Simulation summary

[r2SCAN] Fe1 Ta2 Zn3 (No. 166) (remark: not the ground state): magnetic moment per atom = 0.0 μB/atom
[HSE06] Ca1 Ga1 Ti1 Zn1 (No. 216): magnetic moment per atom = 0.4 μB/atom
[N12] Co2 La2 Si1 Sn1 (No. 99): magnetic moment per atom = 0.1 μB/atom
[LDA+U] BaMnSO (P21/m), +2% biaxial strain in the (010) plane: magnetic moment per atom = 0.0 μB/atom
[HSE06] FeCu2Ga4 (I4/mmm), on the lattice of FeCu2Al4 (remark: doubtful: the cells may be in different spin or electronic states, so their differences needn't come from the stated change): magnetic moment per atom = 0.3 μB/atom
[PBEsol+SOC] AgLaCoAl2 (P4/mmm), on the lattice of MgLaCoAl2: magnetic moment per atom = 0.0 μB/atom
[r2SCAN] Al3 In1 Mn4 (No. 139): magnetic moment per atom = 1.5 μB/atom
[WC] trimanganese silicide (No. 223), in the Mo3Si lattice: magnetic moment per atom = 1.3 μB/atom
[LDA+U] GdGa3O6 (R3), +2.4% uniaxial strain along [0001]: magnetic moment per atom = 0.7 μB/atom
[r2SCAN+rVV10] Ag5 Fe4 (No. 139): magnetic moment per atom = 1.3 μB/atom
[AM05] O4 Ru1 Ta1 (No. 109) (remark: doubtful: the smearing may have much effect on the result): magnetic moment per atom = 0.0 μB/atom
[TM] Ca1 F6 Mn1 (No. 148): magnetic moment per atom = 0.4 μB/atom